Relaxed structures from a DFT study of a Si vacancy near the interface of pseudomorphic Ge on Si(001)

They can include metastable forms and reference structures, such as a clean host or a free molecule. Learned potentials proposed many of the starting structures, and made any amorphous part.

A periodic cell (Ge120Si119, charge +2), relaxed in r2SCAN:
239
Lattice="12.174 0 0 0 12.174 0 0 0 33.8162" pbc="T T T"
Ge 7.912 0.608 0.699
Ge 11.567 1.828 0.7
Ge 3.047 3.046 0.699
Ge 6.697 4.262 0.698
Ge 10.347 5.48 0.697
Ge 1.826 6.697 0.697
Ge 5.476 7.914 0.699
Ge 9.125 9.13 0.7
Ge 0.606 10.348 0.701
Ge 4.261 11.567 0.7
Ge 12.173 0 2.165
Ge 3.652 1.219 2.164
Ge 7.303 2.434 2.163
Ge 10.956 3.654 2.162
Ge 2.436 4.872 2.161
Ge 6.086 6.088 2.161
Ge 9.736 7.304 2.163
Ge 1.216 8.521 2.163
Ge 4.869 9.74 2.165
Ge 8.519 10.956 2.165
Ge 1.827 0.609 3.634
Ge 5.48 1.826 3.636
Ge 9.131 3.045 3.63
Ge 0.61 4.263 3.628
Ge 4.261 5.479 3.629
Ge 7.909 6.696 3.629
Ge 11.561 7.912 3.628
Ge 3.041 9.129 3.631
Ge 6.693 10.348 3.637
Ge 10.345 11.565 3.634
Ge 6.085 0 5.099
Ge 9.738 1.22 5.091
Ge 1.219 2.438 5.089
Ge 4.871 3.655 5.091
Ge 8.519 4.871 5.089
Ge 12.173 6.087 5.086
Ge 3.652 7.303 5.091
Ge 7.3 8.519 5.093
Ge 10.951 9.736 5.091
Ge 2.433 10.954 5.092
Ge 7.914 0.615 6.574
Ge 11.567 1.829 6.565
Ge 3.047 3.044 6.566
Ge 6.697 4.264 6.567
Ge 10.347 5.481 6.559
Ge 1.824 6.692 6.56
Ge 5.474 7.909 6.568
Ge 9.124 9.128 6.566
Ge 0.604 10.344 6.565
Ge 4.257 11.557 6.575
Ge 12.172 -0.001 8.02
Ge 3.655 1.218 8.025
Ge 7.31 2.445 8.034
Ge 10.958 3.659 8.019
Ge 2.435 4.87 8.024
Ge 6.085 6.086 8.031
Ge 9.735 7.302 8.024
Ge 1.212 8.514 8.021
Ge 4.86 9.726 8.036
Ge 8.515 10.955 8.025
Ge 1.826 0.607 9.497
Ge 5.482 1.826 9.507
Ge 9.142 3.06 9.509
Ge 0.607 4.263 9.497
Ge 4.257 5.476 9.503
Ge 7.914 6.695 9.503
Ge 11.562 7.908 9.498
Ge 3.029 9.111 9.511
Ge 6.689 10.345 9.507
Ge 10.345 11.564 9.497
Ge 6.085 -0.001 10.967
Ge 9.744 1.221 10.953
Ge 1.213 2.436 10.952
Ge 4.873 3.653 10.963
Ge 8.541 4.887 10.979
Ge 12.171 6.085 10.963
Ge 3.628 7.282 10.981
Ge 7.298 8.518 10.963
Ge 10.957 9.736 10.953
Ge 2.427 10.951 10.954
Ge 7.925 0.605 12.434
Ge 11.567 1.823 12.433
Ge 3.033 3.048 12.428
Ge 6.707 4.26 12.428
Ge 5.464 7.909 12.426
Ge 9.137 9.123 12.428
Ge 0.604 10.347 12.433
Ge 4.246 11.567 12.435
Ge 10.367 5.504 12.47
Ge 1.802 6.662 12.471
Ge 3.621 1.223 13.887
Ge 7.314 2.43 13.886
Ge 10.96 3.645 13.901
Ge 2.395 4.819 13.944
Ge 6.085 6.085 13.876
Ge 9.771 7.346 13.938
Ge 1.211 8.524 13.899
Ge 4.859 9.739 13.883
Ge 8.548 10.949 13.887
Ge -0.001 12.172 13.899
Ge 5.462 1.833 15.321
Ge 4.256 5.47 15.337
Ge 7.914 6.699 15.337
Ge 6.709 10.338 15.321
Ge 1.806 0.612 15.392
Ge 9.139 3.039 15.366
Ge 0.569 4.168 15.448
Ge 11.599 7.988 15.436
Ge 3.036 9.127 15.36
Ge 10.365 11.557 15.39
Ge 6.083 12.173 16.743
Ge 9.747 1.211 16.848
Ge 4.835 3.641 16.795
Ge 8.505 4.87 16.8
Ge 12.173 6.083 16.818
Ge 3.666 7.3 16.799
Ge 7.335 8.53 16.794
Ge 2.428 10.954 16.84
Ge 1.082 2.288 17
Ge 11.083 9.865 16.981
Si 7.87 0.61 18.164
Si 3.007 3.019 18.209
Si 6.669 4.255 18.192
Si 10.339 5.454 18.197
Si 1.834 6.712 18.195
Si 5.501 7.918 18.191
Si 9.164 9.151 18.206
Si 4.297 11.563 18.166
Si 11.423 1.52 18.543
Si 0.737 10.621 18.503
Si 3.649 1.184 19.528
Si 7.281 2.431 19.535
Si 2.422 4.871 19.546
Si 6.086 6.088 19.542
Si 9.752 7.301 19.545
Si 1.253 8.563 19.548
Si 4.894 9.745 19.535
Si 8.526 10.992 19.523
Si 10.921 3.606 19.555
Si 1.734 0.39 20.643
Si 10.448 11.816 20.617
Si 5.463 1.814 20.9
Si 9.082 3.085 20.916
Si 0.587 4.237 20.882
Si 4.26 5.466 20.893
Si 7.913 6.713 20.893
Si 11.587 7.944 20.878
Si 3.089 9.097 20.912
Si 6.714 10.364 20.898
Si 1.176 2.296 22.093
Si 11.005 9.897 22.077
Si 6.088 0.002 22.25
Si 9.729 1.237 22.204
Si 4.856 3.636 22.244
Si 0 6.092 22.236
Si 7.321 8.544 22.243
Si 2.446 10.947 22.204
Si 8.494 4.902 22.266
Si 3.68 7.281 22.263
Si 2.995 2.975 23.52
Si 9.186 9.211 23.511
Si 7.92 0.609 23.587
Si 11.565 1.818 23.556
Si 6.676 4.265 23.61
Si 10.348 5.494 23.594
Si 1.828 6.688 23.594
Si 5.5 7.915 23.609
Si 0.61 10.364 23.553
Si 4.258 11.57 23.588
Si 0 0.003 24.933
Si 3.642 1.214 24.942
Si 7.31 2.437 24.947
Si 10.967 3.651 24.93
Si 2.416 4.826 24.91
Si 9.761 7.359 24.905
Si 1.208 8.531 24.928
Si 4.866 9.742 24.948
Si 8.534 10.965 24.94
Si 6.088 6.09 24.967
Si 1.82 0.608 26.305
Si 5.476 1.827 26.299
Si 9.142 3.046 26.298
Si 0.607 4.256 26.302
Si 4.244 5.459 26.287
Si 7.934 6.724 26.284
Si 11.568 7.925 26.301
Si 3.032 9.135 26.297
Si 6.7 10.353 26.298
Si 10.356 11.572 26.305
Si 8.539 4.886 27.646
Si 3.637 7.295 27.648
Si 6.087 0.002 27.66
Si 9.743 1.222 27.666
Si 1.217 2.434 27.667
Si 4.87 3.652 27.662
Si 0.001 6.091 27.657
Si 7.305 8.528 27.662
Si 10.958 9.746 27.668
Si 2.431 10.957 27.666
Si 7.914 0.613 29.023
Si 11.567 1.828 29.031
Si 3.045 3.043 29.026
Si 6.705 4.272 29.009
Si 10.353 5.482 29.024
Si 1.822 6.697 29.024
Si 5.471 7.908 29.009
Si 9.13 9.136 29.026
Si 0.608 10.35 29.031
Si 4.261 11.565 29.023
Si -0.001 0.002 30.392
Si 3.654 1.217 30.387
Si 7.308 2.444 30.378
Si 10.959 3.656 30.388
Si 2.435 4.871 30.385
Si 6.087 6.089 30.378
Si 9.739 7.308 30.385
Si 1.215 8.522 30.389
Si 4.866 9.734 30.379
Si 8.52 10.961 30.387
Si 5.482 1.831 31.745
Si 9.132 3.047 31.749
Si 4.263 5.48 31.746
Si 7.911 6.698 31.746
Si 3.042 9.131 31.75
Si 6.691 10.346 31.746
Si 1.828 0.61 31.753
Si 0.611 4.263 31.752
Si 11.563 7.915 31.752
Si 10.345 11.567 31.753
Si 6.086 0.001 33.103
Si 9.738 1.22 33.108
Si 1.219 2.437 33.109
Si 4.871 3.654 33.105
Si 8.52 4.872 33.105
Si -0.001 6.089 33.108
Si 3.652 7.305 33.105
Si 7.302 8.522 33.105
Si 10.953 9.74 33.11
Si 2.434 10.956 33.109

A periodic cell (Ge120Si119, charge -1, net moment 1 μB), relaxed in r2SCAN:
239
Lattice="12.174 0 0 0 12.174 0 0 0 33.8162" pbc="T T T"
Ge 7.913 0.6 0.708
Ge 11.565 1.817 0.709
Ge 3.043 3.034 0.709
Ge 6.696 4.252 0.709
Ge 10.349 5.471 0.709
Ge 1.827 6.687 0.709
Ge 5.479 7.905 0.708
Ge 9.132 9.123 0.708
Ge 0.609 10.339 0.708
Ge 4.26 11.556 0.708
Ge 3.651 1.208 2.173
Ge 7.304 2.426 2.173
Ge 10.957 3.644 2.173
Ge 2.435 4.861 2.173
Ge 6.087 6.079 2.173
Ge 9.741 7.297 2.173
Ge 1.218 8.514 2.174
Ge 4.869 9.73 2.174
Ge 8.522 10.948 2.174
Ge -0.001 12.165 2.174
Ge 1.825 0.6 3.632
Ge 5.478 1.817 3.63
Ge 9.131 3.035 3.631
Ge 0.609 4.253 3.631
Ge 4.261 5.47 3.631
Ge 7.914 6.689 3.63
Ge 11.567 7.905 3.632
Ge 3.044 9.123 3.633
Ge 6.696 10.339 3.632
Ge 10.348 11.556 3.633
Ge 9.739 1.209 5.093
Ge 1.216 2.427 5.093
Ge 4.869 3.643 5.091
Ge 8.523 4.862 5.091
Ge 0.002 6.078 5.093
Ge 3.653 7.296 5.093
Ge 7.305 8.514 5.093
Ge 10.958 9.731 5.094
Ge 2.433 10.949 5.094
Ge 6.086 12.166 5.093
Ge 6.696 4.253 6.548
Ge 7.912 0.601 6.553
Ge 11.563 1.818 6.554
Ge 3.042 3.036 6.552
Ge 10.349 5.47 6.551
Ge 1.828 6.688 6.554
Ge 5.479 7.905 6.553
Ge 9.132 9.121 6.553
Ge 0.609 10.34 6.557
Ge 4.26 11.559 6.553
Ge 3.652 1.212 8.014
Ge 7.304 2.43 8.012
Ge 10.954 3.645 8.015
Ge 2.437 4.861 8.015
Ge 6.087 6.076 8.012
Ge 9.74 7.295 8.014
Ge 1.217 8.512 8.018
Ge 4.867 9.731 8.013
Ge 8.524 10.949 8.013
Ge 0 12.168 8.017
Ge 1.828 0.601 9.477
Ge 5.478 1.825 9.472
Ge 9.126 3.041 9.477
Ge 0.609 4.254 9.472
Ge 4.265 5.466 9.477
Ge 7.913 6.682 9.472
Ge 11.563 7.907 9.477
Ge 3.044 9.121 9.477
Ge 6.696 10.34 9.468
Ge 10.347 11.56 9.477
Ge 9.74 1.218 10.937
Ge 1.219 2.431 10.936
Ge 4.872 3.643 10.947
Ge 8.519 4.864 10.947
Ge 12.172 6.077 10.936
Ge 3.652 7.29 10.938
Ge 7.296 8.51 10.926
Ge 10.959 9.735 10.938
Ge 2.433 10.947 10.938
Ge 6.095 12.172 10.926
Ge 7.915 0.603 12.397
Ge 11.567 1.828 12.395
Ge 3.042 3.03 12.404
Ge 6.695 4.254 12.416
Ge 10.348 5.479 12.404
Ge 1.824 6.68 12.396
Ge 5.476 7.905 12.397
Ge 9.119 9.123 12.384
Ge 0.609 10.341 12.405
Ge 4.272 11.559 12.384
Ge 12.168 0.006 13.858
Ge 3.64 1.191 13.859
Ge 7.309 2.42 13.874
Ge 10.961 3.652 13.868
Ge 2.43 4.856 13.868
Ge 6.083 6.089 13.874
Ge 9.751 7.317 13.858
Ge 1.224 8.503 13.858
Ge 4.864 9.736 13.852
Ge 8.527 10.946 13.851
Ge 1.84 0.524 15.334
Ge 5.463 1.812 15.317
Ge 9.149 3.008 15.332
Ge 0.608 4.254 15.343
Ge 4.243 5.5 15.332
Ge 7.928 6.696 15.318
Ge 11.552 7.983 15.333
Ge 3.019 9.21 15.321
Ge 6.696 10.341 15.308
Ge 10.373 11.475 15.319
Ge 9.754 1.142 16.77
Ge 1.205 2.376 16.774
Ge 4.852 3.653 16.775
Ge 8.539 4.855 16.774
Ge 0.012 6.132 16.775
Ge 3.638 7.366 16.769
Ge 7.375 8.543 16.783
Ge 6.015 12.139 16.783
Ge 11.311 9.858 16.903
Ge 2.074 10.823 16.908
Si 9.284 9.144 18.125
Si 4.106 11.538 18.123
Si 7.893 0.562 18.163
Si 11.632 1.568 18.197
Si 3.001 3.096 18.174
Si 6.696 4.254 18.167
Si 10.39 5.411 18.174
Si 1.76 6.939 18.197
Si 5.497 7.946 18.163
Si 3.615 1.224 19.509
Si 7.303 2.408 19.509
Si 11.002 3.514 19.492
Si 2.39 4.994 19.492
Si 6.089 6.1 19.509
Si 9.776 7.284 19.509
Si 1.097 8.919 19.514
Si 4.841 9.77 19.515
Si 8.549 10.913 19.515
Si 0.121 11.76 19.511
Si 1.807 0.557 20.871
Si 5.463 1.813 20.86
Si 9.145 3.01 20.86
Si 0.609 4.253 20.857
Si 4.247 5.497 20.86
Si 7.928 6.694 20.86
Si 11.583 7.95 20.872
Si 3.013 9.161 20.88
Si 6.695 10.341 20.86
Si 10.379 11.52 20.879
Si 9.757 1.191 22.224
Si 1.217 2.416 22.212
Si 4.86 3.652 22.212
Si 8.532 4.855 22.212
Si 0.001 6.09 22.213
Si 3.635 7.316 22.225
Si 7.298 8.514 22.228
Si 6.093 12.168 22.228
Si 10.925 9.716 22.278
Si 2.466 10.966 22.278
Si 7.922 0.598 23.586
Si 11.571 1.821 23.588
Si 3.043 3.029 23.58
Si 6.696 4.253 23.571
Si 10.349 5.478 23.58
Si 1.821 6.685 23.588
Si 5.469 7.909 23.586
Si 9.104 9.115 23.622
Si 0.609 10.34 23.599
Si 4.287 11.566 23.622
Si 7.306 2.43 24.942
Si 10.958 3.65 24.945
Si 2.434 4.856 24.945
Si 6.085 6.076 24.942
Si 3.661 1.22 24.962
Si 9.73 7.287 24.962
Si 1.216 8.511 24.956
Si 4.88 9.729 24.966
Si 8.512 10.952 24.967
Si 0.002 12.169 24.956
Si 1.83 0.603 26.315
Si 5.487 1.826 26.318
Si 9.131 3.039 26.307
Si 0.609 4.253 26.31
Si 4.261 5.466 26.307
Si 7.905 6.68 26.318
Si 11.562 7.902 26.315
Si 3.044 9.12 26.316
Si 6.696 10.34 26.332
Si 10.348 11.56 26.316
Si 9.737 1.213 27.674
Si 1.217 2.428 27.676
Si 4.873 3.648 27.679
Si 8.519 4.857 27.679
Si 0.001 6.077 27.676
Si 3.655 7.293 27.674
Si 7.307 8.509 27.683
Si 10.956 9.731 27.676
Si 2.436 10.948 27.676
Si 6.085 12.17 27.683
Si 7.914 0.603 29.04
Si 11.564 1.819 29.036
Si 3.044 3.036 29.037
Si 6.696 4.253 29.043
Si 10.348 5.469 29.037
Si 1.828 6.686 29.036
Si 5.478 7.902 29.04
Si 9.133 9.12 29.041
Si 0.609 10.339 29.037
Si 4.259 11.559 29.041
Si 3.65 1.21 30.401
Si 7.304 2.426 30.404
Si 10.957 3.644 30.4
Si 2.436 4.861 30.4
Si 6.088 6.079 30.404
Si 9.742 7.295 30.401
Si 1.219 8.513 30.398
Si 4.87 9.731 30.399
Si 8.522 10.948 30.4
Si -0.001 12.166 30.398
Si 1.824 0.601 31.762
Si 5.477 1.817 31.764
Si 9.131 3.035 31.764
Si 0.609 4.252 31.762
Si 4.261 5.469 31.764
Si 7.915 6.688 31.764
Si 11.568 7.904 31.762
Si 3.044 9.122 31.762
Si 6.696 10.339 31.762
Si 10.348 11.557 31.762
Si 9.74 1.208 33.12
Si 1.217 2.426 33.12
Si 4.87 3.643 33.121
Si 8.523 4.862 33.121
Si 0.002 6.079 33.12
Si 3.653 7.296 33.12
Si 7.306 8.514 33.12
Si 10.958 9.731 33.119
Si 2.434 10.948 33.119
Si 6.086 12.165 33.12

A periodic cell (Ge120Si119, charge -2), relaxed in r2SCAN:
239
Lattice="12.174 0 0 0 12.174 0 0 0 33.8162" pbc="T T T"
Ge 7.915 0.602 0.708
Ge 11.568 1.819 0.707
Ge 3.047 3.037 0.708
Ge 6.698 4.255 0.707
Ge 10.349 5.473 0.708
Ge 1.829 6.691 0.708
Ge 5.481 7.908 0.707
Ge 9.132 9.124 0.707
Ge 0.611 10.342 0.707
Ge 4.263 11.559 0.707
Ge 3.655 1.21 2.174
Ge 7.307 2.428 2.174
Ge 10.958 3.646 2.173
Ge 2.438 4.864 2.173
Ge 6.089 6.081 2.174
Ge 9.741 7.299 2.174
Ge 1.22 8.516 2.175
Ge 4.873 9.734 2.175
Ge 8.523 10.949 2.175
Ge 0.002 12.167 2.175
Ge 1.828 0.601 3.634
Ge 5.481 1.818 3.634
Ge 9.133 3.037 3.634
Ge 0.611 4.254 3.632
Ge 4.263 5.472 3.634
Ge 7.915 6.69 3.634
Ge 11.568 7.907 3.634
Ge 3.047 9.125 3.635
Ge 6.698 10.341 3.637
Ge 10.349 11.557 3.635
Ge 9.74 1.209 5.098
Ge 1.218 2.428 5.095
Ge 4.872 3.644 5.096
Ge 8.524 4.864 5.096
Ge 0.004 6.08 5.095
Ge 3.656 7.298 5.098
Ge 7.306 8.514 5.1
Ge 10.958 9.732 5.099
Ge 2.438 10.95 5.099
Ge 6.09 12.168 5.1
Ge 7.915 0.604 6.565
Ge 11.566 1.816 6.557
Ge 3.044 3.036 6.556
Ge 6.698 4.254 6.557
Ge 10.353 5.471 6.556
Ge 1.83 6.691 6.558
Ge 5.481 7.903 6.565
Ge 9.132 9.123 6.561
Ge 0.611 10.341 6.56
Ge 4.264 11.558 6.561
Ge 3.651 1.212 8.021
Ge 7.308 2.434 8.027
Ge 10.958 3.643 8.018
Ge 2.438 4.863 8.018
Ge 6.088 6.073 8.027
Ge 9.745 7.296 8.022
Ge 1.219 8.514 8.024
Ge 4.872 9.731 8.025
Ge 8.524 10.95 8.025
Ge 0.003 12.167 8.024
Ge 1.829 0.598 9.487
Ge 5.476 1.824 9.482
Ge 9.135 3.046 9.489
Ge 0.611 4.253 9.474
Ge 4.261 5.461 9.49
Ge 7.919 6.684 9.482
Ge 11.567 7.91 9.488
Ge 3.045 9.123 9.487
Ge 6.698 10.341 9.489
Ge 10.351 11.558 9.487
Ge 9.743 1.216 10.944
Ge 1.22 2.432 10.939
Ge 0.002 6.075 10.939
Ge 3.653 7.29 10.944
Ge 7.312 8.509 10.944
Ge 6.083 12.172 10.944
Ge 4.859 3.634 10.964
Ge 8.536 4.873 10.963
Ge 10.966 9.737 10.955
Ge 2.43 10.944 10.954
Ge 7.912 0.607 12.401
Ge 11.57 1.831 12.4
Ge 3.033 3.002 12.432
Ge 6.698 4.254 12.409
Ge 10.362 5.505 12.431
Ge 1.826 6.676 12.4
Ge 5.483 7.901 12.402
Ge 9.133 9.128 12.412
Ge 0.611 10.341 12.431
Ge 4.262 11.554 12.412
Ge 12.164 0.016 13.873
Ge 3.592 1.153 13.914
Ge 7.289 2.421 13.871
Ge 10.96 3.656 13.869
Ge 2.436 4.851 13.87
Ge 6.107 6.086 13.87
Ge 9.802 7.353 13.912
Ge 1.232 8.492 13.873
Ge 4.874 9.722 13.863
Ge 8.52 10.96 13.862
Ge 5.45 1.79 15.321
Ge 9.121 3.042 15.321
Ge 0.611 4.254 15.344
Ge 4.274 5.466 15.321
Ge 7.945 6.718 15.321
Ge 3.043 9.158 15.333
Ge 6.697 10.341 15.319
Ge 10.351 11.526 15.331
Ge 1.796 0.445 15.428
Ge 11.598 8.059 15.424
Ge 9.708 1.2 16.763
Ge 1.177 2.371 16.783
Ge 4.857 3.628 16.777
Ge 8.539 4.881 16.777
Ge 0.045 6.137 16.782
Ge 3.688 7.309 16.762
Ge 7.42 8.565 16.792
Ge 5.975 12.119 16.793
Ge 11.361 10.026 16.974
Ge 2.03 10.651 16.984
Si 9.321 9.211 18.148
Si 4.074 11.472 18.15
Si 7.86 0.577 18.16
Si 11.547 1.718 18.218
Si 3.012 3.025 18.17
Si 6.698 4.255 18.163
Si 10.384 5.485 18.17
Si 1.849 6.791 18.217
Si 5.536 7.933 18.16
Si 1.258 8.784 19.375
Si 12.143 11.902 19.378
Si 3.591 1.167 19.508
Si 7.285 2.417 19.513
Si 10.963 3.621 19.5
Si 2.433 4.89 19.5
Si 6.111 6.094 19.513
Si 9.806 7.344 19.507
Si 4.861 9.73 19.53
Si 8.538 10.955 19.529
Si 1.723 0.536 20.8
Si 11.675 7.978 20.797
Si 5.443 1.799 20.854
Si 9.127 3.036 20.865
Si 0.611 4.256 20.866
Si 4.269 5.475 20.865
Si 7.954 6.712 20.854
Si 3.032 9.092 20.873
Si 6.699 10.343 20.864
Si 10.366 11.595 20.872
Si 9.732 1.219 22.238
Si 1.208 2.393 22.191
Si 4.865 3.638 22.217
Si 8.532 4.874 22.217
Si 0.015 6.12 22.189
Si 3.664 7.293 22.238
Si 7.312 8.519 22.227
Si 10.963 9.74 22.206
Si 2.434 10.947 22.206
Si 6.085 12.167 22.227
Si 7.908 0.611 23.591
Si 11.567 1.827 23.584
Si 3.029 3.026 23.567
Si 6.698 4.256 23.574
Si 10.368 5.487 23.566
Si 1.829 6.685 23.584
Si 5.489 7.901 23.591
Si 9.146 9.126 23.577
Si 0.611 10.343 23.576
Si 4.251 11.56 23.578
Si 3.653 1.213 24.942
Si 7.302 2.436 24.949
Si 10.963 3.658 24.938
Si 2.433 4.855 24.939
Si 6.094 6.076 24.95
Si 9.743 7.299 24.942
Si 1.22 8.517 24.941
Si 4.871 9.735 24.941
Si 8.526 10.951 24.941
Si 0.002 12.169 24.941
Si 1.827 0.604 26.305
Si 5.475 1.827 26.308
Si 9.136 3.043 26.302
Si 0.611 4.256 26.308
Si 4.26 5.469 26.302
Si 7.921 6.685 26.308
Si 11.569 7.908 26.305
Si 3.045 9.125 26.305
Si 6.698 10.343 26.303
Si 10.351 11.561 26.305
Si 9.742 1.215 27.666
Si 1.218 2.429 27.67
Si 4.868 3.649 27.673
Si 8.528 4.863 27.673
Si 0.004 6.083 27.67
Si 3.654 7.298 27.666
Si 7.307 8.516 27.666
Si 10.959 9.734 27.667
Si 2.437 10.952 27.667
Si 6.09 12.171 27.666
Si 7.915 0.605 29.029
Si 11.566 1.821 29.032
Si 3.043 3.039 29.034
Si 6.698 4.256 29.032
Si 10.353 5.473 29.034
Si 1.829 6.691 29.032
Si 5.481 7.907 29.029
Si 9.132 9.125 29.03
Si 0.611 10.343 29.03
Si 4.264 11.561 29.029
Si 3.654 1.212 30.394
Si 7.306 2.429 30.395
Si 10.96 3.646 30.397
Si 2.436 4.865 30.397
Si 6.089 6.082 30.394
Si 9.742 7.3 30.395
Si 1.22 8.517 30.394
Si 4.872 9.734 30.392
Si 8.524 10.952 30.392
Si 0.002 12.168 30.394
Si 1.828 0.603 31.758
Si 5.481 1.82 31.758
Si 9.132 3.038 31.759
Si 0.611 4.255 31.761
Si 4.263 5.473 31.759
Si 7.915 6.69 31.758
Si 11.568 7.908 31.758
Si 3.046 9.126 31.758
Si 6.698 10.342 31.757
Si 10.35 11.559 31.758
Si 9.741 1.211 33.117
Si 1.22 2.429 33.118
Si 4.872 3.647 33.117
Si 8.524 4.864 33.117
Si 0.002 6.082 33.118
Si 3.655 7.3 33.117
Si 7.306 8.517 33.116
Si 10.959 9.734 33.117
Si 2.437 10.951 33.117
Si 6.089 12.168 33.117
